First-principles data

| crystal | symmetry | case | functional | remark | result |
|---|---|---|---|---|---|
| bare, unpassivated NiSi(010) (space group No. 62, Pnma setting, b shortest) | - | Ga atom (in C2H5Ga; bonded to C, and to 2 Ni of the surface) of reacted GaEt3 (split into C2H5Ga (on Ni) and 2 × C2H5 (on Si)), surface concentration Γ = 0.89 nm⁻² | r2SCAN on r2SCAN+rVV10 geometries | the thin slab distorts; the surface is metastable, as it has a lower form; other products may be lower | initial-state Bader charge of Ga (no core hole) 0.69 e; q_Bader(Ga) with the core hole (hole charge included) 0.56 e; gain in QTAIM electron population of the adsorbate due to the core hole (exaggerates the charge transfer) 1.10 |
| bare β-Ga2O3(010) | - | surface Ga atom (bonded to 3 O, and to O of the adsorbate; 0.2 Å below the adsorbate-free surface's top heavy atom) beside reacted acetylacetone (enol) (split into C5H7O2 (on Ga) and H (on O)), coverage 0.73 per nm² | r2SCAN on r2SCAN+rVV10 geometries | the surface is metastable, as it has a lower form; other products may be lower | initial-state Bader charge of Ga (no core hole) 1.89 e; q_Bader(Ga) with the core hole (hole charge included) 2.29 e |
| amorphous InGaZnO4 with 6.9 OH groups/nm² | - | surface Ga atom (bonded to 4 O, and to O of the adsorbate; 2.4 Å below the adsorbate-free surface's top heavy atom) beside reacted hexafluoroacetylacetone (enol) (split into C5HF6O2 (on Ga) and H (on O)), surface concentration Γ = 0.86 nm⁻² | r2SCAN on r2SCAN+rVV10 geometries | one small patch, and a learned potential made the glass; the surface is metastable, as it has a lower form; other products may be lower | initial-state Bader charge of Ga (no core hole) 1.93 e; q_Bader(Ga) with the core hole (hole charge included) 2.32 e |
| Ga interstitial in a-Si4O5N2 | - | net charge +2, mean of per-cell minimum-energy sites | r2SCAN | a learned potential made the glass; charge or spin leaves the guest in some cells | Bader effective charge of Ga, positive for electron loss 1.47 e; total spin magnetic moment 1 Bohr magnetons |
| hydrogen-passivated Si(100)-2×1 surface with a single H on every dimer atom | - | Ga atom (in Cl3Ga; bonded to 3 Cl, and to Si of the surface) of reacted GaCl3 (inserted into a surface Si-Si bond), surface concentration Γ = 0.85 nm⁻² | r2SCAN on r2SCAN+rVV10 geometries | other products may be lower | initial-state Bader charge of Ga (no core hole) 1.09 e; q_Bader(Ga) with the core hole (hole charge included) 1.07 e; gain in QTAIM electron population of the adsorbate due to the core hole (exaggerates the charge transfer) 0.67 |
| α-Al2O3 | R-3c | Ga on Al's site next to interstitial O, charge 0, atom: Ga with 6 O at 1.87 to 2.11 Å, part of the defect | r2SCAN | - | ground-state partial charge on gallium from Bader analysis 1.99 e |
| Al3Ti | I4/mmm | Ga diffusion by exchange with a vacancy, replacing aluminum, with an aluminum-site vacancy as its partner | r2SCAN | - | Bader charge on Ga in the most stable configuration -1.26 e; magnetic moment of Ga in the lowest-energy state 0.0 Bohr magnetons; relaxation volume in the lowest-energy state -2.9 Å^3; shortest Ga–Al interatomic distance in the most stable configuration 2.68 Å; shortest Ga–Ti interatomic distance in the most stable configuration 2.84 Å |
| wurtzite ZnO | P63mc | complex of Ga replacing Zn and Li replacing Zn (GaZn–LiZn), charge 0, atom: Ga with 4 O at 1.84 to 1.89 Å, part of the defect | r2SCAN | - | ground-state partial charge on gallium from Bader analysis 1.86 e |
| single gallium adatom on suspended monolayer GaS without defects | - | at its landing site | r2SCAN+rVV10 | - | Bader effective charge of Ga, positive for electron loss 0.56 e; local magnetic moment on the Ga atom from Hirshfeld partitioning 0.19 Bohr magnetons; total spin magnetic moment 1 Bohr magnetons; shortest gallium–sulfur distance 2.78 Å |
| zinc blende GaP | F-43m | O replacing P (OP), q = +1 | r2SCAN | - | 3-atom average of the Ga net atomic charge (Bader) at 2.0 Å from the defect center 1.00 e; Ga Bader charge (one atom, 3.1 Å from the defect center) 0.78 e; 3-atom average of the P net atomic charge (Bader) at 3.5 Å from the defect center -0.80 e; 6-atom average of the P net atomic charge (Bader) at 3.8 Å from the defect center -0.80 e; 3-atom average of the P net atomic charge (Bader) at 4.2 Å from the defect center -0.79 e |
| NiAl | Pm-3m | Ga migration by the vacancy mechanism, on Al's site, paired with a vacancy of Al | r2SCAN | - | Bader charge on Ga in the most stable configuration 0.07 e; magnetic moment of Ga in the lowest-energy state 0.0 Bohr magnetons; relaxation volume in the lowest-energy state -6.4 Å^3; shortest Ga–Ni interatomic distance in the most stable configuration 2.48 Å; shortest Ga–Al interatomic distance in the most stable configuration 2.78 Å |
| single Ga atom on free-standing monolayer 1H-MoS2 with a V_MoS3 vacancy complex (one Mo and three neighbouring S, cut from the upper face) | - | adsorption minimum, atom coming from beneath the sheet | r2SCAN+rVV10 | - | Bader effective charge of Ga, positive for electron loss 0.51 e; local magnetic moment on the Ga atom from Hirshfeld partitioning 0.08 Bohr magnetons; total spin magnetic moment 1 Bohr magnetons; shortest gallium–sulfur distance 2.64 Å; shortest gallium–molybdenum distance 3.36 Å |
| wurtzite AlN | P63mc | complex of Ga replacing Al and the N vacancy (GaAl–VN), charge +1, atom: Ga with 3 N at 1.96 to 1.97 Å, part of the defect | r2SCAN | the vacancy's electrons may be shared out unevenly | ground-state partial charge on gallium from Bader analysis 0.74 e |
| wurtzite GaN | P63mc | B on Ga's site next to interstitial H, charge +1 | r2SCAN | - | 2-atom average of the Ga net atomic charge (Bader) at 3.5 Å from the defect center 1.61 e |
| ScAl3 | Pm-3m | substitutional Ga on the Al sublattice at an anti-phase boundary on (111), one half-crystal displaced by 1/2[1-10] relative to the other | r2SCAN (VASP) | - | gallium Bader net charge at the nearest site to the fault plane -1.1 e; minimum Ga–Al separation for the site nearest the fault plane 2.792 Å; off-center displacement of Ga at the site closest to the fault plane 0.01 Å; QTAIM charge of Ga at a site remote from the fault -1.0 e; shortest nearest-neighbour distance d(Ga–Sc) at a site remote from the fault 2.866 Å; Ga off-site displacement (far from the fault plane) 0.00 Å |
| Ru | Fm-3m | Ga substituting for Ru at the (111) coherent twin boundary | r2SCAN | - | gallium Bader net charge at the nearest site to the fault plane 0.42 e; d_min(Ga–X) at the site nearest the fault plane, X = any neighboring atom 2.681 Å; QTAIM charge of Ga at a site remote from the fault 0.39 e; nearest-neighbor distance of Ga far from the fault 2.72 Å; V_rel (far from the fault) 1.2 Å^3 |
| bare C54-TiSi2(001) | - | Ga atom (bonded to 3 C, and to Si and Ti of the surface) of intact adsorbed GaMe3, coverage 0.64 per nm² | r2SCAN on r2SCAN+rVV10 geometries | the thin slab distorts; the surface is metastable, as it has a lower form; at best metastable, as a reacted form is lower | initial-state Bader charge of Ga (no core hole) 1.01 e; q_Bader(Ga) with the core hole (hole charge included) 0.98 e; gain in QTAIM electron population of the adsorbate due to the core hole (exaggerates the charge transfer) 0.83 |
| substitutional Ga on the Ti site in amorphous Ti42C17N41 | - | average over sites | r2SCAN | a learned potential made the glass | Bader effective charge of Ga, positive for electron loss 1.51 e; volume assigned to gallium by Bader partitioning of the charge density 9.2 Å^3; magnetic moment per Ga atom 0.0 Bohr magnetons; d_min(Ga–X), X = any neighbouring atom 1.91 Å |
| cubic GaAs | - | complex of N replacing As and Si replacing As (NAs–SiAs), q = -1 | r2SCAN | - | Bader charge of one Ga atom 4.2 Å from the defect center (higher value of the 2 types at that distance) 0.66 e; As Bader charge (one atom, 4.3 Å from the defect center) -0.68 e; 2-atom average of the As net atomic charge (Bader) at 4.5 Å from the defect center -0.67 e; 3-atom average of the As net atomic charge (Bader) at 5.1 Å from the defect center -0.68 e; As Bader charge (one atom, 5.8 Å from the defect center) -0.68 e |
| CuAu-type GaInAs2 | - | Sn replacing In (SnIn), In and Ga in alternate (001) planes (the real alloy is mostly random), charge +1, atom: Ga with 4 As at 2.47 to 2.52 Å, 4.2 Å from the defect | r2SCAN | - | ground-state partial charge on gallium from Bader analysis 0.68 e; change in Ga Bader charge relative to the perfect crystal 0.00 e |
| ZrHfO4 | Pc | complex of Ga replacing Hf and the O vacancy (GaHf–VO), polar orthorhombic phase, Hf and Zr in alternate (001) planes, charge -1, on the O site with 2 Hf at 2.04 to 2.14 Å and 1 Zr at 2.17 Å, atom: Ga with 3 O at 2.00 to 2.28 Å, part of the defect | r2SCAN | - | ground-state partial charge on gallium from Bader analysis 0.84 e |
| bixbyite In2O3 | Ia-3 | complex of Ga replacing In and the O vacancy (GaIn–VO), charge +2, on the In site with 6 O at 2.13 to 2.23 Å, atom: Ga with 5 O at 1.88 to 2.09 Å, part of the defect | r2SCAN | - | ground-state partial charge on gallium from Bader analysis 1.91 e |
| clean Al(111) surface | - | Ga atom (in C2H6Ga; bonded to 2 C, and to 2 Al of the surface) of reacted GaMe3 (split into C2H6Ga (on Al) and CH3 (on Al)), surface concentration Γ = 0.91 nm⁻² | r2SCAN on r2SCAN+rVV10 geometries | other products may be lower | initial-state Bader charge of Ga (no core hole) 0.36 e; q_Bader(Ga) with the core hole (hole charge included) 0.07 e; gain in QTAIM electron population of the adsorbate due to the core hole (exaggerates the charge transfer) 1.21 |
| one Ga atom on free-standing pristine graphene | - | where it lands | r2SCAN+rVV10 | - | Bader effective charge of Ga, positive for electron loss 0.65 e; shortest gallium–carbon distance 2.59 Å |
| Ga on Ta's site in amorphous TaN | - | mean over sites | r2SCAN | a learned potential made the glass | Bader effective charge of Ga, positive for electron loss 0.85 e; volume assigned to gallium by Bader partitioning of the charge density 11.8 Å^3; magnetic moment per Ga atom 0.0 Bohr magnetons; d_min(Ga–X), X = any neighbouring atom 1.98 Å |
| (101) surface of α-cristobalite SiO2 with a single-silanol density of 4.9 nm⁻² | - | Ga atom (in C2H6GaO; bonded to O and C, and to 2 O of the surface) of the adsorbed product of the step O-GaEt2* + H2O → O-GaEt(OH)* + C2H6 (earlier: GaEt3 binds at O-H and loses Et as C2H6), surface concentration Γ = 0.61 nm⁻² | r2SCAN on r2SCAN+rVV10 geometries | the product may have lower forms | initial-state Bader charge of Ga (no core hole) 1.67 e; q_Bader(Ga) with the core hole (hole charge included) 2.02 e; gain in QTAIM electron population of the adsorbate due to the core hole (exaggerates the charge transfer) 0.24 |
| (0001) face of beta-Si3N4 bearing 6.0 NH2 and 6.0 NH species per square nanometre | - | Ga atom (in C4H10Ga; bonded to 2 C, and to 2 N of the surface) of the adsorbed product of the step N-H* + GaEt3 → N-GaEt2* + C2H6, surface concentration Γ = 0.67 nm⁻² | r2SCAN on r2SCAN+rVV10 geometries | the product may have lower forms | initial-state Bader charge of Ga (no core hole) 1.42 e; q_Bader(Ga) with the core hole (hole charge included) 1.68 e; gain in QTAIM electron population of the adsorbate due to the core hole (exaggerates the charge transfer) 0.34 |
| gaseous gallium monochloride (GaCl) | - | Ga atom (bonded to Cl), single molecule in vacuum | r2SCAN on r2SCAN+rVV10 geometries | - | initial-state Bader charge of Ga (no core hole) 0.63 e; q_Bader(Ga) with the core hole (hole charge included) 1.33 e |